Simulation summary

[r2SCAN-L] CoNiInSb(100) in P2_1, monoclinic, thickness t = 19.4 Å (remark: doubtful: it includes the strain energy of another functional's geometry): surface energy per unit area = 0.42 J m⁻²